Computed values

With MACE-MPA-0 (machine-learned potential), we obtain for TlRbSiSe3 (P1, triclinic) (remark: doubtful) a mixing energy relative to Tl2SiSe3 and Rb2SiSe3 in the P-1 structure of -7.077 meV atom⁻¹.